gaseous CoF(OH)⁺, quintet, cation of: fluoro(hydroxo)cobalt
functional: ωB97X-D3(BJ)
zero-point energy E_ZP: 0.395 eV
smallest harmonic wavenumber: 76 cm^-1
highest harmonic vibrational frequency: 3795 cm^-1

HfO2:Er (Pca2₁, 6.25% cation-site substitution, 1.56% of O sites vacant for charge balance), (111) film, +2% biaxial strain, one Hf30Er2O63 SQS
functional: r2SCAN+rVV10
density ρ: 10.157 g/cm3
effective infrared-active mode frequency: 278 cm^-1

CH2CHC(ads) → CHCHC(ads) + H(ads) on Ni-terminated δ-Ni2Si(100) (axes b < a < c)
functional: optB88-vdW//rev-vdW-DF2
remark: the same calculation in rev-vdW-DF2 missed its lab check
forward activation barrier from the adsorbed reactant: 0.98 eV

initially bare bixbyite In2O3(111), after adsorbing 5.1 HBr per nm², 1.78 nm² cell
functional: r2SCAN+rVV10
remark: a rebuilt layer, which a real surface needn't reach
no. of broken back bonds (whole cell): 4